CaO (space group Cmcm) was studied in HSE06 hybrid DFT, where its computed VBM–CBM gap equals 4.91 eV. Experiment gives CaO (Fm-3m) a band gap of 7.0 eV.
Sc2HfCo5B2 (space group P4/mbm) was studied in r2SCAN meta-GGA, where its computed VBM–CBM gap equals 0.00 eV.
Within r2SCAN meta-GGA, LiMg3Zn (space group Cmcm) is found to have a computed VBM–CBM gap of 0.00 eV.
C28H26N4S4 (space group P-1) was studied in r2SCAN+rVV10, where its computed VBM–CBM gap equals 0.89 eV.
Within HSE06 hybrid DFT, ordered Rb0.75Na0.25Br (space group Cmmm) is found to have a computed VBM–CBM gap of 5.32 eV.
CsTlHgCl6 (space group P312) was studied in HSE06 hybrid DFT, where its computed VBM–CBM gap equals 3.37 eV.
Within HSE06 hybrid DFT, Na3Np4O12 (space group C2/c) is found to have a computed VBM–CBM gap of 2.80 eV.
ZnInBi (space group F-43m) was studied in HSE06 hybrid DFT, where its computed VBM–CBM gap equals 0.00 eV.